DFT results

With r²SCAN+D3(BJ), we obtain for In₂Al₄P₅As [P3m1] an orientationally averaged effective hole mass (harmonic average) of 0.338 mₑ.
With optB88-vdW, we obtain for SrGe₂Se₃ [P3̄m1] an orientationally averaged effective hole mass (harmonic average) of 0.319 mₑ.
Calculations on ordered Mg₀.₅Zn₀.₅RbF₃ [Fm3̄m] with LDA (remark: doubtful) yield an orientationally averaged effective hole mass (harmonic average) of 3.514 mₑ.
Calculations on SbAlSe₃ [R3m] with LDA (remark: doubtful: the gap is so narrow that the bands may be inverted) yield an orientationally averaged effective hole mass (harmonic average) of 0.234 mₑ.
Calculations on ordered AlP₀.₄As₀.₆ [I4̄m2] with LDA yield an orientationally averaged effective hole mass (harmonic average) of 0.296 mₑ.
Calculations on K₂PtO₂ [Cmc2₁] with LDA (remark: doubtful) yield an orientationally averaged effective hole mass (harmonic average) of 2.198 mₑ.
With GGA-PBEsol, we obtain for Cu3AuI4 [P-43m] an orientationally averaged effective hole mass (harmonic average) of 0.283 mₑ, a VRH shear modulus G of 12.78 GPa, an E_VRH of 35.21 GPa, a highest phonon frequency at q = 0 for the cell used in the calculation of 150.6 cm⁻¹, a formation energy referenced to the F4̄3m phases of CuI and AuI of 6.742 meV/atom and a Hill-averaged Poisson ratio of 0.378.
With r²SCAN, we obtain for ScSb₂S₄Br [C2/m] an orientationally averaged effective hole mass (harmonic average) of 0.512 mₑ.
With WC, we obtain for ordered RbLiTe₀.₅Se₀.₅ [Imma] (remark: doubtful) an orientationally averaged effective hole mass (harmonic average) of 0.845 mₑ.
Calculations on Cs2RbBr3F6 [C2/m] with r²SCAN yield an orientationally averaged effective hole mass (harmonic average) of 3.408 mₑ, a highest phonon frequency at q = 0 for the cell used in the calculation of 454.8 cm⁻¹ and a formation energy referenced to the R3̄m phases of RbBrF₂ and CsBrF₂ of 0.339 meV/atom.
With GGA-PBEsol, we obtain for GaAl₂As₂Sb [Cm] an orientationally averaged effective hole mass (harmonic average) of 0.155 mₑ, a VRH shear modulus G of 36.13 GPa, an E_VRH of 91.23 GPa, a Hill-averaged Poisson ratio of 0.262 and an empirical Vickers hardness estimate of 5.456 GPa.
Calculations on Rb₂HfBr₄I₂ [C2/m] with GGA-PBEsol (remark: doubtful) yield an orientationally averaged effective hole mass (harmonic average) of 1.820 mₑ.
With GGA-PBEsol, we obtain for SrBaNBr [R3̄m] (remark: doubtful) an orientationally averaged effective hole mass (harmonic average) of 2.969 mₑ.
Calculations on AlInGaBAs₄ [Pm] with MS1 (remark: doubtful) yield an orientationally averaged effective hole mass (harmonic average) of 0.155 mₑ.
With GGA-PBEsol, we obtain for silver metasilicate [P2₁/c] an orientationally averaged effective hole mass (harmonic average) of 1.687 mₑ, a VRH shear modulus G of 20.19 GPa, an E_VRH of 55.19 GPa, a Hill-averaged Poisson ratio of 0.367 and an isotropic aggregate VP of 4.012 km s⁻¹.
Calculations on Tl₂ZrCl₄IBr [Cm] with r²SCAN (remark: doubtful) yield an orientationally averaged effective hole mass (harmonic average) of 1.311 mₑ.